Calculated properties

1. perovskite-type CaTiO3 in which strontium replaces 2 of the calcium atoms and hafnium replaces 2 of the titanium atoms in 8 formula units, single special quasi-random cell, stress-free bulk, Cc: r2SCAN+rVV10 (remark: not checked against measurements) avg. bond distance for Hf 2.055 angstrom, smallest nearest-neighbor distance around Hf 2.014 angstrom, effective number of nearest neighbors around Hf 6, maximum atomic displacement of Hf relative to its ideal position 0.07 angstrom, maximum atomic displacement of O relative to its ideal position 0.56 angstrom